CoPd3Ni4 in I4/mmm was studied in rVV10, where its cell volume per atom equals 13.0 A^3/atom.
IrNiP in #129 was studied in DFT (PBEsol), where its cell volume per atom equals 11.9 A^3/atom.
Within PET-OMAD-S (machine-learned potential), Cd$_3$Mg$_2$Te$_5$ in #160 is found to have a cell volume per atom of 33.9 A^3/atom.
NaSr$_3$Pd in #107 was studied in r2SCAN+SOC, where its cell volume per atom equals 43.7 A^3/atom.
CaIn2As2 in P63/mmc was studied in DFT (LDA), where its cell volume per atom equals 25.4 A^3/atom.
As$_{10}$Te$_3$ in #166 (at 3 GPa) was studied in r2SCAN+D3(BJ), where its cell volume per atom equals 22.3 A^3/atom.
NaLiRaSnSe$_4$ in #82 was studied in PET-MAD-S 1.6 (machine-learned potential), where its cell volume per atom equals 29.9 A^3/atom.
Within MACE-MPA-0 (machine-learned potential), Hf$_4$Co$_2$NiPt in #6 is found to have a cell volume per atom of 16.8 A^3/atom.